Calculated properties

r2SCAN with spin–orbit coupling gives holes in GaTe (R-3m) (remark: The undoped crystal's own electrons and holes change the coefficient by 10 μV/K or more up to 10¹⁸ per cm³ at 600 K and up to 10¹⁹ at 900 K, and the second set's often at heavier doping and lower temperature too. Those values, of which some even have their sign reversed, hang on the gap, and on giving electrons and holes the same relaxation time. r2SCAN usually makes a gap too narrow. HSE06 gives these bands a gap of 0.70 eV) a Seebeck coefficient at 900 K (doping 1e+18 per cm³) of -23 μV/K, a Seebeck coefficient at 900 K (doping 1e+19 per cm³) of 192 μV/K and a Seebeck coefficient at 900 K (doping 1e+20 per cm³) of 138 μV/K.